Relaxed structures from a DFT study of GaS (P63/mmc); β-GaS-type structure, in tension along [0001]

They can include metastable forms, forms that only their symmetry keeps from distorting, and reference structures, such as a clean host or a free molecule. Many lattices were held, and may come from another functional.

The crystal (GaS), relaxed in r2SCAN+rVV10 with the lattice free:
{"group": "P6_3/mmc", "cell": {"a": 3.581, "c": 15.567}, "sites": [["Ga", "4f", "1/3", "2/3", 0.1717], ["S", "4f", "1/3", "2/3", 0.6028]]}

The crystal (GaS), relaxed in r2SCAN+rVV10 with its tensile strain held at 1% and its other strains free:
{"group": "P6_3/mmc", "cell": {"a": 3.579, "c": 15.723}, "sites": [["Ga", "4f", "1/3", "2/3", 0.1724], ["S", "4f", "1/3", "2/3", 0.604]]}

The crystal (GaS), relaxed in r2SCAN+rVV10 with its tensile strain held at 2.5% and its other strains free:
{"group": "P6_3/mmc", "cell": {"a": 3.577, "c": 15.957}, "sites": [["Ga", "4f", "1/3", "2/3", 0.1735], ["S", "4f", "1/3", "2/3", 0.6059]]}

The crystal (GaS), relaxed in r2SCAN+rVV10 with its tensile strain held at 5% and its other strains free:
{"group": "P6_3/mmc", "cell": {"a": 3.574, "c": 16.346}, "sites": [["Ga", "4f", "1/3", "2/3", 0.1752], ["S", "4f", "1/3", "2/3", 0.609]]}

The crystal (GaS), relaxed in r2SCAN+rVV10 with its tensile strain held at 3.75% and its other strains free:
{"group": "P6_3/mmc", "cell": {"a": 3.575, "c": 16.151}, "sites": [["Ga", "4f", "1/3", "2/3", 0.1742], ["S", "4f", "1/3", "2/3", 0.6073]]}

The crystal (GaS), relaxed in r2SCAN+rVV10 with its tensile strain held at 1.75% and its other strains free:
{"group": "P6_3/mmc", "cell": {"a": 3.578, "c": 15.84}, "sites": [["Ga", "4f", "1/3", "2/3", 0.1729], ["S", "4f", "1/3", "2/3", 0.6049]]}

The crystal (GaS), relaxed in r2SCAN+rVV10 with its tensile strain held at 7.5% and its other strains free:
{"group": "P6_3/mmc", "cell": {"a": 3.573, "c": 16.735}, "sites": [["Ga", "4f", "1/3", "2/3", 0.1769], ["S", "4f", "1/3", "2/3", 0.6121]]}

The crystal (GaS), relaxed in r2SCAN+rVV10 with its tensile strain held at 4.37% and its other strains free:
{"group": "P6_3/mmc", "cell": {"a": 3.575, "c": 16.248}, "sites": [["Ga", "4f", "1/3", "2/3", 0.1747], ["S", "4f", "1/3", "2/3", 0.6082]]}

The crystal (GaS), relaxed in r2SCAN+rVV10 with its tensile strain held at 10% and its other strains free:
{"group": "P6_3/mmc", "cell": {"a": 3.572, "c": 17.124}, "sites": [["Ga", "4f", "1/3", "2/3", 0.1785], ["S", "4f", "1/3", "2/3", 0.6152]]}

The crystal (GaS), relaxed in r2SCAN+rVV10 with its tensile strain held at 12.5% and its other strains free:
{"group": "P6_3/mmc", "cell": {"a": 3.572, "c": 17.513}, "sites": [["Ga", "4f", "1/3", "2/3", 0.1802], ["S", "4f", "1/3", "2/3", 0.6183]]}

The crystal (GaS), relaxed in r2SCAN+rVV10 with its tensile strain held at 5.63% and its other strains free:
{"group": "P6_3/mmc", "cell": {"a": 3.574, "c": 16.444}, "sites": [["Ga", "4f", "1/3", "2/3", 0.1756], ["S", "4f", "1/3", "2/3", 0.6098]]}

The crystal (GaS), relaxed in r2SCAN+rVV10 with its tensile strain held at 6.25% and its other strains free:
{"group": "P6_3/mmc", "cell": {"a": 3.573, "c": 16.54}, "sites": [["Ga", "4f", "1/3", "2/3", 0.176], ["S", "4f", "1/3", "2/3", 0.6106]]}

The crystal (GaS), relaxed in r2SCAN+rVV10 with its tensile strain held at 6.73% and its other strains free:
{"group": "P6_3/mmc", "cell": {"a": 3.573, "c": 16.615}, "sites": [["Ga", "4f", "1/3", "2/3", 0.1763], ["S", "4f", "1/3", "2/3", 0.6111]]}

The crystal (GaS), relaxed in rev-vdW-DF2 with the lattice free:
{"group": "P6_3/mmc", "cell": {"a": 3.611, "c": 15.587}, "sites": [["Ga", "4f", "1/3", "2/3", 0.1711], ["S", "4f", "1/3", "2/3", 0.6011]]}

The crystal (GaS), relaxed in rev-vdW-DF2 with its tensile strain held at 1% and its other strains free:
{"group": "P6_3/mmc", "cell": {"a": 3.609, "c": 15.743}, "sites": [["Ga", "4f", "1/3", "2/3", 0.1718], ["S", "4f", "1/3", "2/3", 0.6023]]}

The crystal (GaS), relaxed in rev-vdW-DF2 with its tensile strain held at 2.5% and its other strains free:
{"group": "P6_3/mmc", "cell": {"a": 3.606, "c": 15.977}, "sites": [["Ga", "4f", "1/3", "2/3", 0.1728], ["S", "4f", "1/3", "2/3", 0.6041]]}

The crystal (GaS), relaxed in rev-vdW-DF2 with its tensile strain held at 5% and its other strains free:
{"group": "P6_3/mmc", "cell": {"a": 3.603, "c": 16.366}, "sites": [["Ga", "4f", "1/3", "2/3", 0.1746], ["S", "4f", "1/3", "2/3", 0.6073]]}

The crystal (GaS), relaxed in rev-vdW-DF2 with its tensile strain held at 7.5% and its other strains free:
{"group": "P6_3/mmc", "cell": {"a": 3.602, "c": 16.756}, "sites": [["Ga", "4f", "1/3", "2/3", 0.1763], ["S", "4f", "1/3", "2/3", 0.6104]]}

The crystal (GaS), relaxed in rev-vdW-DF2 with its tensile strain held at 10% and its other strains free:
{"group": "P6_3/mmc", "cell": {"a": 3.601, "c": 17.146}, "sites": [["Ga", "4f", "1/3", "2/3", 0.178], ["S", "4f", "1/3", "2/3", 0.6136]]}

The crystal (GaS), relaxed in rev-vdW-DF2 with its tensile strain held at 12.5% and its other strains free:
{"group": "P6_3/mmc", "cell": {"a": 3.601, "c": 17.535}, "sites": [["Ga", "4f", "1/3", "2/3", 0.1795], ["S", "4f", "1/3", "2/3", 0.6166]]}

The crystal (GaS), relaxed in rev-vdW-DF2 with its tensile strain held at 6.25% and its other strains free:
{"group": "P6_3/mmc", "cell": {"a": 3.602, "c": 16.561}, "sites": [["Ga", "4f", "1/3", "2/3", 0.1754], ["S", "4f", "1/3", "2/3", 0.6089]]}

The crystal (GaS), relaxed in rev-vdW-DF2 with its tensile strain held at 5.63% and its other strains free:
{"group": "P6_3/mmc", "cell": {"a": 3.603, "c": 16.464}, "sites": [["Ga", "4f", "1/3", "2/3", 0.175], ["S", "4f", "1/3", "2/3", 0.6081]]}

The crystal (GaS), relaxed in rev-vdW-DF2 with its tensile strain held at 8.07% and its other strains free:
{"group": "P6_3/mmc", "cell": {"a": 3.602, "c": 16.845}, "sites": [["Ga", "4f", "1/3", "2/3", 0.1766], ["S", "4f", "1/3", "2/3", 0.6111]]}

The crystal (GaS), relaxed in rev-vdW-DF2 with its tensile strain held at 8.65% and its other strains free:
{"group": "P6_3/mmc", "cell": {"a": 3.602, "c": 16.935}, "sites": [["Ga", "4f", "1/3", "2/3", 0.177], ["S", "4f", "1/3", "2/3", 0.6119]]}
